Computed values

- Ti2CrN in R-3m, rhombohedral: r2SCAN magnetization M 0.50 μ_B/atom
- ZnAg3 in Pm-3m, cubic: PBEsol mean atomic volume 16.0 Å³/atom